## Co2Ni2InSnSb2 (Pmm2)
SevenNet-0 (machine-learned potential) results
Voigt–Reuss–Hill shear modulus: 33.73 GPa
Young's modulus (Voigt–Reuss–Hill average): 92.47 GPa
maximum zone-centre vibrational frequency of the computational cell: 210.5 cm⁻¹
enthalpy of mixing ΔH_mix from the Pmma end members CoNiInSb and CoNiSnSb: -1.491 meV per atom
polycrystalline Poisson's ratio ν (Hill average): 0.371
polycrystalline longitudinal sound velocity: 4.385 km s⁻¹

## Pt8In (001) (I4/mmm), 7.9 Å thick
r²SCAN results
surface energy σ: 1.89 J/m^2

## NiFe, slab cut parallel to the (110) plane, thickness ≈ 10 Å, indexed as {110} in the underlying cubic cell, Mn substituted for the outermost Fe
GGA-PBEsol results
magnetization M: 1.78 Bohr magnetons per atom

## Zr3Pt4 (R-3), aluminum atom occupying a platinum lattice site (site 1 of 3), 1 of 16 replaced
TM results
electronic density of states near the Fermi level (within about 0.4 eV): 0.639 states/eV per atom

## LiAgMoO4 (100) (I-4), 7.6 Å thick
r2SCAN+rVV10 results
surface energy σ: 0.44 J/m^2

## MgAgCl3 (001) (P2_1/m), 17.7 Å thick
GGA-PBEsol results
surface energy σ: 0.06 J/m^2

## TaW3S3Se5 (P1), rhenium atom occupying a tungsten lattice site (next to 1 S and 5 Se), 1 of 6 replaced
DFT-LDA results
electronic density of states near the Fermi level (within about 0.4 eV): 0.304 states/eV per atom

## Pt7Cu (Fm-3m), indium atom occupying a copper lattice site, 1 of 4 replaced
HSE12s results
electronic density of states near the Fermi level (within about 0.4 eV): 0.832 states/eV per atom

## Mg6IrPd2 (P-3m1)
r2SCAN+SOC results
calculated bandgap energy: 0.00 eV

## Fe3SnGe, slab cut parallel to the (10-11) plane, ≈8-Å-thick layer, indices in the ordered crystal's lattice basis
r²SCAN results
remark: doubtful
vacuum work function: 4.67 eV

## CsRbAuCl (11-20) (R3m), 7.2 Å thick
vdW-DF-cx results
E_vac − E_VBM: 4.02 eV

## Mg3V2O8 (Cmce), Bi substituting for Mg (site 2 of 2), 1 in 6
GGA-PBEsol results
net μ_spin per cell: 1 μ_B
highest spin moment of any atom: 0.323 μ_B

## Ru2Co (P-6m2)
r²SCAN results
electronic density of states near the Fermi level (within about 0.2 eV): 0.920 states/eV per atom
spin polarization P close to the Fermi level: -12.01 %
highest spin moment of any atom: 1.735 μ_B

## In5PAs3Sb (Imm2)
GGA-PBEsol results
wavenumber of the lowest-lying optical phonon at the Brillouin zone centre (negative if imaginary): 34.40 cm⁻¹

## PbSn2SSe2 (I4/mmm)
GGA-PBEsol results
atomic volume: 26.0 Å^3/atom

## Cu3Zn (Pm-3m), lithium atom occupying a copper lattice site, 1 of 24 replaced
r²SCAN results
electronic density of states near the Fermi level (within about 0.4 eV): 0.263 states/eV per atom

## La4PdPtN4 (Cmmm)
r²SCAN results
Voigt–Reuss–Hill shear modulus: 55.11 GPa
Young's modulus (Voigt–Reuss–Hill average): 143.7 GPa
enthalpy of mixing ΔH_mix from the I4/mmm end members La2PtN2 and La2PdN2: -1.312 meV per atom
polycrystalline Poisson's ratio ν (Hill average): 0.304
polycrystalline longitudinal sound velocity: 4.798 km s⁻¹
isotropic aggregate VS: 2.547 km s⁻¹

## CaWO4 (100) (I4_1/amd), 11.0 Å thick
r2SCAN+rVV10 results
E_vac − E_VBM: 7.89 eV

## sinoite (Si2N2O), rhodium atom occupying a silicon lattice site, 1 of 12 replaced
MS-B86bl results
net μ_spin per cell: 1 μ_B
highest spin moment of any atom: 0.535 μ_B

## SrLa3Al8 (Cm), neutral lanthanum on the aluminum site (site 1 of 4), supercell size: 36 atoms, reference: pure elements
MS0 results
remark: doubtful: it includes the strain energy of another functional's geometry
formation energy: 1.66 eV

## B2 CoAl, lithium atom occupying an aluminum lattice site, 1 of 16 replaced
DFT-LDA results
electronic density of states near the Fermi level (within about 0.4 eV): 0.395 states/eV per atom

## La2IrGe3 (P6/mmm), palladium atom occupying an iridium lattice site, 1 of 4 replaced
PET-MAD-S 1.6 (machine-learned potential) results
energy of substitution: -0.36 eV

## CoTi2Se4, slab cut parallel to the (110) plane, ~10 Å thick
GGA-PBEsol results
magnetization M: 0.11 Bohr magnetons per atom

## Ta5Cu (110) (C2/m), 12.8 Å thick
r²SCAN results
surface energy σ: 2.84 J/m^2

## TaMoCuAl8 (Cm), neutral Al vacancy (next to 8 Al, 1 Mo and 3 Ta), 33-atom cell, from the pure elements
r2SCAN+SOC results
remark: doubtful: it includes the strain energy of another functional's geometry
formation energy: 2.39 eV

## α-PbO2-type SnO2 (Pbcn), Cu substituting for Sn, 1 in 16
GGA-PBEsol results
net μ_spin per cell: 1 μ_B
highest spin moment of any atom: 0.429 μ_B

## LuAu3 (Pmmn)
HSE results
calculated bandgap energy: 0.00 eV

## Hf6CN2 (P-31m)
r2SCAN+SOC results
atomic volume: 15.7 Å^3/atom

## HgAsP (R3m)
HSE results
remark: doubtful: it includes the strain energy of another functional's geometry
formation energy from the elements: 0.05 eV/atom

## L12 PtNi3 (Pm-3m), Pd substituting for Ni, 1 in 24
HSE results
remark: doubtful: the cell isn't fully relaxed
energy of substitution: -2.17 eV

## HfTiTaPd (P4mm), (110) surface, 11.4 Å film
HISS results
vacuum work function: 4.10 eV

## Fe2Te (P-3m1), In substituting for Fe (10-fold site), 1 in 16
BEEF-vdW results
electronic density of states near the Fermi level (within about 0.4 eV): 0.881 states/eV per atom
spin polarization P close to the Fermi level: -24.59 %
net μ_spin per cell: 35.97 μ_B
highest spin moment of any atom: 2.678 μ_B